Computed values

Sr2TaO4 (I4/mmm) by r²SCAN → smallest eigenvalue of the plasma frequency tensor 0.58 eV, middle principal plasma frequency normalised by the highest 1, solar absorptance of a flat surface 65 %, visible light transmittance of a film 10 nm thick 94 %, Q_LSP (−ε′/ε″) at 633 nm 0.00, spectral reflectance at 633 nm 23 %